Computed values

We ran r²SCAN+rVV10 on triclinic ordered GeSe0.875S0.125 (P-1, #2) and found that its density is 5.18 g/cm³, its energy above competing phases is 30 meV/atom and its cohesive energy is 3.62 eV/atom.
We ran rev-vdW-DF2 on FeSbSe (P21/c) and found that its calculated band gap is 0.51 eV.
We ran DFT-r2SCAN on tetragonal Dy2Ni2Sn (P4/mbm, #127) (remark: 4f levels left out) and found that its calculated band gap is 0.00 eV.
We ran r²SCAN+rVV10 on orthorhombic Al2Ni5Zn (Pbam, #55) and found that its density is 7.67 g/cm³, its energy above competing phases is -4 meV/atom, its cohesive energy is 4.67 eV/atom and its states at Fermi level is 0.26 per eV per atom.
When monoclinic Al2O7Si2 (C2/c, #15) is calculated with DFT-r2SCAN, the lattice thermal conductivity along a at 300 K by the Boltzmann equation in r2SCAN is 21.26 W/(m K), the lattice thermal conductivity along b at 300 K by the Boltzmann equation in r2SCAN is 20.09 W/(m K), the lattice thermal conductivity along c at 300 K by the Boltzmann equation in r2SCAN is 23.60 W/(m K), the free path beyond which half of the heat is carried at 300 K by the Boltzmann equation in r2SCAN is 138.8 nm, the mean lattice thermal conductivity with one isotope of each element at 300 K by the Boltzmann equation in r2SCAN is 21.87 W/(m K) and the share of the heat-carrying phonons' scattering that is by four-phonon collisions at 300 K by the Boltzmann equation in r2SCAN is 7.7 %.
We ran r²SCAN+U on BaMo2O3(PO4)(P2O7) (Cc) and found that its bulk modulus is 58 GPa.
We ran evGW0 from r²SCAN on tetragonal In2SnTe (I-42d, #122) and found that its least direct gap by evGW0 is 0.26 eV.
When Tb7MnI12 (R-3) is calculated with Meep, on r²SCAN with the gap of HSE06, the wire-grid extinction ratio at 248 nm is 19.1 dB and the wire-grid transmittance at 248 nm is 54 %.
When the (201) facet of orthorhombic ordered Hf0.25Ti0.75N (Cmmm, #65) is calculated with DFT-PBEsol, the work function is 2.73 eV.
We ran DFT-r2SCAN on the (10-10) facet of rhombohedral CoFe6 (R-3m, #166) and found that its work function is 4.11 eV.
When zircon-type titanium orthosilicate is calculated with a calculation of effective masses (r²SCAN on HSE06's structure, without spin-orbit coupling), the holes' distance to the next band at their edge is 0.58 eV.
We ran the Boltzmann equation for a metal (on r²SCAN's electron-phonon coupling, with PBEsol's spin-orbit correction) on Heusler Ni2HfAl (Fm-3m) and found that its mean free path of electrons at 300 K in r2SCAN, with any correction for spin-orbit coupling is 3.1 nm, its phonon-limited resistivity at 300 K in r2SCAN, with any correction for spin-orbit coupling is 37.47 μΩ cm, its resistivity at 300 K of a square wire 8 nm wide in r2SCAN, with any correction for spin-orbit coupling is 43.5 μΩ cm, its Drude lifetime of the electrons at 300 K is 6.14 fs, its ratio of the highest to the lowest resistivity by direction in r2SCAN, with any correction for spin-orbit coupling is 1.00 and its phonon-limited resistivity at 300 K along the best direction in r2SCAN, with any correction for spin-orbit coupling is 37.47 μΩ cm.